BiPb3 (Cmcm)
functional: r²SCAN
density: 10.78 g/cm3
energy relative to competing phases: 18 meV per atom
cohesion energy: 2.67 eV per atom
N(EF): 0.51 per eV per atom

Rh3Tc (P-3m1)
functional: r²SCAN
density: 12.19 g/cm3
energy relative to competing phases: 90 meV per atom
cohesion energy: 5.69 eV per atom
N(EF): 1.09 per eV per atom

BiAgSeBr2 (Cmcm)
functional: r2SCAN+D4
density: 6.76 g/cm3
energy relative to competing phases: 2 meV per atom

AlBePd2 (Fm-3m)
functional: PBEsol
density: 8.16 g/cm3
N(EF): 0.37 per eV per atom

Nd2Ti3O9 (P-3c1)
functional: r²SCAN
density: 5.60 g/cm3

KTaB2O6 (R-3)
functional: r2SCAN+rVV10
density: 4.59 g/cm3
energy relative to competing phases: 24 meV per atom
cohesion energy: 6.70 eV per atom

SnPtS (R3)
functional: vdW-DF3-opt2
density: 9.81 g/cm3
energy relative to competing phases: -106 meV per atom
observed: SnPtS (orthorhombic): density = 10.06 g/cm³ (X-ray density)

Sn8P7S (Fm-3m)
functional: r²SCAN
density: 5.72 g/cm3
energy relative to competing phases: 53 meV per atom
N(EF): 0.27 per eV per atom

TiBeC (P63/mmc)
functional: r²SCAN
density: 4.42 g/cm3
energy relative to competing phases: 57 meV per atom
cohesion energy: 5.99 eV per atom
N(EF): 0.15 per eV per atom

GeTe3I2 (P-3m1)
functional: r2SCAN+rVV10
density: 5.59 g/cm3
energy relative to competing phases: 49 meV per atom
cohesion energy: 2.52 eV per atom

BN (boron nitride) (P63mc)
functional: optB86b-vdW
density: 2.31 g/cm3
observed: BN (phase not stated): density = 2.25 g/cm³ (300 K)

Au2Pt3Ca (P6/mmm)
functional: r²SCAN
density: 14.81 g/cm3
cohesion energy: 4.85 eV per atom
N(EF): 0.461 per eV per atom

MoRbO3 (Pm-3m)
functional: r²SCAN
density: 6.11 g/cm3
energy relative to competing phases: 101 meV per atom
cohesion energy: 5.10 eV per atom
N(EF): 0.22 per eV per atom

KBr (potassium bromide) (P63/mmc), spin-unpolarized
functional: r²SCAN
density: 2.20 g/cm3
cohesion energy: 3.01 eV per atom
observed: KBr (NaCl structure, Fm-3m): cohesive energy = 2.94 eV per atom; KBr (NaCl type, Fm-3m): density = 2.75 g/cm³ (293 K, X-ray)

CaGaSi (P-6m2)
functional: PBEsol
density: 3.67 g/cm3
N(EF): 0.30 per eV per atom

BiPtCa (Pnma)
functional: r2SCAN+rVV10
density: 10.42 g/cm3
energy relative to competing phases: -33 meV per atom
cohesion energy: 4.49 eV per atom
N(EF): 0.39 per eV per atom